First-principles data

According to r2SCAN+rVV10, triclinic BiNbO₃ (P1̄) has a ΔEf of -2.27 eV/atom.
According to r2SCAN meta-GGA, YHf3N3 (R-3m) has a ΔEf of -1.71 eV/atom.
According to r2SCAN meta-GGA, triclinic Cu₂Ti₂O₅ (P1̄) has a ΔEf of -2.35 eV/atom.
According to r2SCAN meta-GGA, Ti6Mn6Fe3Ga2Si (P-3m1) has a ΔEf of -0.29 eV/atom.
According to r2SCAN meta-GGA, orthorhombic Y₂TaO₅ (Pnma) has a ΔEf of -3.45 eV/atom.
According to r2SCAN meta-GGA, tetragonal Ba₃HfO₅ (P4/mmm) has a ΔEf of -3.25 eV/atom.
At the r2SCAN meta-GGA level, monoclinic TlBiO₄ (P2/c) shows a ΔEf of -0.83 eV/atom.
According to r2SCAN+rVV10, monoclinic In₃AsS₄ (P2₁/m) (no spin) has a ΔEf of -0.61 eV/atom.
According to r2SCAN meta-GGA, orthorhombic K₂CuMn₂(SH)S₃ (Pmc2₁) has a ΔEf of -0.99 eV/atom.
At the r2SCAN meta-GGA level, orthorhombic Hf₃GeSi (Cmmm) shows a ΔEf of -0.80 eV/atom.
At the r2SCAN meta-GGA level, Sr3As2 (Pnma) shows a ΔEf of -1.32 eV/atom. Experiment gives Sr3As2 (phase not stated) a formation enthalpy of -147.3 kcal/mol (298 K).
At the r2SCAN+rVV10 level, monoclinic CoTa₂S₆ (P2₁/m) shows a ΔEf of -0.96 eV/atom.